Crystal  Symmetry  Case  measured  Theory  Remark  Electron affinity (EA) [eV]
germanium monoselenide (GeSe)  -  2D sheet  -  DFT (PBEsol)  -  3.4
carbon (C)  #148  (10-11)-oriented surface, hydrogen-terminated film, 10.3 Å thick  -  HSE06@PBE  -  0.8
wurtzite MgTe  P63mc  (11-20) surface, 6.8 Å film  -  DFT (PBEsol)  -  3.1
SrLiSbS3  #14  (001)-oriented surface, film 12.1 angstroms in thickness  -  HSE06@PBE  -  2.9
Li3AuS2  Ibam  (010) surface, 5.6 Å film  -  DFT (PBE)  -  1.9
InGaAs2  P3m1  (11-20) surface, 4.2 Å film  -  DFT (PBEsol)  -  3.7
CdZnS2  R3m  (11-20) surface, 4.0 Å film  -  WC  -  3.5
lithium hydride (LiH)  #225  (001)-oriented surface, film 4.0 angstroms in thickness  -  DFT (r2SCAN)  -  1.5
alpha-tin  -  (111)-oriented surface, hydrogen-terminated film, 7.6 Å thick  -  r2SCAN+rVV10  -  4.3
ordered Mg0.5Zn0.5Se  #160  (11-20)-oriented surface, film 16.6 angstroms in thickness  -  DFT (PBEsol)  -  4.1
ZrHf2Se6  #12  2D sheet, thickness of 2 layers  -  PBE+D3(BJ)  -  5.1
orthorhombic magnesium germanium nitride  -  (100)-oriented surface, film 10.9 angstroms in thickness  -  DFT (LDA)  -  3.7
rutile stannic oxide  -  (001)-oriented surface, film 4.8 angstroms in thickness  SnO2 (rutile, P42/mnm): electron affinity = 4.5 eV (approximate, from conduction band minimum versus vacuum)  DFT (PBEsol)  -  5.8
anatase HfO2  I41/amd  (100) surface, 4.0 Å film  HfO2 (phase not stated): electron affinity = 2.5 eV  DFT (PBEsol)  -  2.6
In5N4As  Imm2  (100) surface, 3.7 Å film  -  DFT (r2SCAN)  -  4.0
MgHgSeTe  #160  (11-20)-oriented surface, film 13.5 angstroms in thickness  -  PBE+D3(BJ)  -  3.9
wurtzite GaP  P63mc  (11-20) surface, 7.8 Å film  GaP (F-43m): electron affinity = 4 eV (300 K)  DFT (PBE)  -  3.8
ordered In0.75Ga0.25N  #8  (010)-oriented surface, film 3.4 angstroms in thickness  -  optB88-vdW  -  4.1
wolframite InTaO4  P2/c  (010) surface, 5.8 Å film  -  DFT (r2SCAN)  -  4.0
Al2GaInN4  #156  (11-20)-oriented surface, film 8.1 angstroms in thickness  -  HSE06@PBE  -  3.9
Ga4TeSeS2  #8  2D sheet, thickness of 2 layers  -  DFT (LDA)  doubtful  4.9
ordered Hf0.5Ti0.5O2  #13  (010)-oriented surface, film 11.2 angstroms in thickness  -  hybrid DFT (HSE06)  -  3.9
AsSbSTe2  #160  2D sheet, thickness of 2 layers  -  DFT (LDA)  doubtful  4.4
ordered SnSe0.5S1.5  -  S_Sn^{×} (next to 4 S and 2 Se) in a sheet, 36 atoms/cell  -  DFT (PBE)  -  5.3
monoclinic yttria  #12  (100)-oriented surface, film 11.3 angstroms in thickness  Y2O3 (Ia-3): electron affinity = 1.84 eV  DFT (PBEsol)  -  1.6
Ga8Te3SeS4  -  2D sheet  -  DFT (LDA)  doubtful  4.4
CuPt-type In0.5Al0.5P  -  (11-20)-oriented surface, film 8.0 angstroms in thickness  -  PBE0@PBE  -  3.5
Cd2HgS2Se  P3m1  (11-20) surface, 8.5 Å film  -  RPBE  -  4.1
TiGeO4  #65  (010)-oriented surface, film 6.4 angstroms in thickness  -  DFT (PBEsol)  -  6.1
InBi2SbTe6  #8  2D sheet, layer number N = 1  -  DFT (LDA)  doubtful  4.8
Sb2Se2Te  -  sheet  -  PBE+D3  -  4.8
Sn2AsBr  #31  2D sheet, layer number N = 1  -  DFT (LDA)  -  4.6